{"formula": "P at the Σ9 symmetric tilt GB in fcc Cu with boundary plane (221) and tilt axis [1-10]", "case": "substitutional at Cu site, 5.21 solute atoms/nm²", "xc": "PBEsol + Landauer transport", "remark": "the same calculation in r2SCAN missed its lab check on pure metals' clean boundaries; may not be converged", "ΔRA relative to the clean boundary [fΩ m²]": 0.263, "specific resistance [fΩ m²]": 0.510, "mean electron reflectivity [%]": 36.7, "conductance per area from the Landauer formula [×10¹⁵ S/m²]": 0.7205}